According to optB88-vdW//rev-vdW-DF2, IrF6 adsorbed on Ir(211) precovered with 7.3 CO per nm² (1.09 nm² cell) (remark: the same calculation in rev-vdW-DF2 missed its lab check on clean surfaces; an adsorbed state may be short-lived; the layer has a lower arrangement that the search missed; it binds differently on the clean surface) has a change in adsorption energy from the clean surface (positive if weaker) of 0.20 eV.